First-principles data

Q: What does HSE06 give for orthorhombic BaLa₂O₄ [Cmcm]?
A: The softest optical mode frequency at q = 0 (negative if unstable) is 29.67 1/cm.

Q: What does PET-OMat-S (machine-learned potential) give for tetragonal Zr₂N [I4₁/amd] (+4.5% (001) biaxial strain)?
A: The softest optical mode frequency at q = 0 (negative if unstable) is 139.0 1/cm.

Q: What does PET-OMat-S (machine-learned potential) give for rhombohedral Ru₂Pt₃ [R3̄m] (+2.4% (0001) biaxial strain)?
A: The softest optical mode frequency at q = 0 (negative if unstable) is 55.38 1/cm.

Task: estimate the r2SCAN result for Pd3Si2 [R-3m] (-1.2% biaxial strain in the (0001) plane).
Answer: softest optical mode frequency at q = 0 (negative if unstable) 59.47 1/cm

Q: What does r2SCAN give for beta-triberyllium dinitride (+1.2% (0001) biaxial strain)?
A: The softest optical mode frequency at q = 0 (negative if unstable) is 231.9 1/cm.

Q: What does PET-OMAD-S (machine-learned potential) give for Mo2Si3C5 [R3m]?
A: The softest optical mode frequency at q = 0 (negative if unstable) is 75.66 1/cm.

Q: What does r²SCAN+D3(BJ)-ATM give for Mg2SO [Cmmm] (+5.4% shear strain between [010] and [100])?
A: The softest optical mode frequency at q = 0 (negative if unstable) is 62.09 1/cm, the mean electronic dielectric constant ε∞ is 3.434 and the static refractive index n(0) averaged over directions is 1.853.

Q: What does r2SCAN give for tetragonal CaMg₂Ag₂ [I4/mmm] ((100) biaxial strain, ε∥ = +2%, ε⊥ = 0)?
A: The softest optical mode frequency at q = 0 (negative if unstable) is 77.33 1/cm.